Calculations on an m-ZrO$_{2}$ (001) slab in vacuum (P21/c, 6 cation layers) (bare 2×1 supercell of 54 Å² with 2 Al substituting for Zr and 1 O vacancy, dopants in cation layer 2 from the surface) with PBEsol on r2SCAN+rVV10 geometries (remark: the same calculation in r2SCAN+rVV10 missed its lab check; the doped film is only metastable with the dopants in the middle) yield an E$_{seg}$ (referenced to the film center, negative if favorable) of -0.389 eV per Al.